Computed values

| crystal | space group | system | theory | remark | result |
|---|---|---|---|---|---|
| Ca4Nb2O9 | P21/c, #14 | substitutional Ti on the Nb site, site 4e at 0.33 0.51 0.16 | r2SCAN with HSE06 band edges | - | E(+2/+1) - E_VBM 0.94 eV; E_CBM - E(+2/+1) 4.01 eV; E(+1/−1) - E_VBM 1.29 eV; E_CBM - E(+1/−1) 3.66 eV |
| polar orthorhombic hafnium oxide | Pca21, #29 | complex of substitutional Al on the Hf site and substitutional Y on the Hf site | DFT-HSE06 | the host may rearrange around Al_Hf–Y_Hf(+1) | E(+1/0) - E_VBM 0.51 eV; E_CBM - E(+1/0) 5.58 eV |
| double perovskite Sr2CaIrO6 | - | (1 0 -1) facet, terminated by O over O and O, from the bulk band edges | DFT-HSE06 | - | ionization potential (IP) 6.4 eV |
| LiPd2Tl | I4/mmm | (101) surface, ending in half a plane of Li over Pd | DFT-r2SCAN | - | scalar surface stress ½ Tr f (positive if tensile) -0.3 N/m |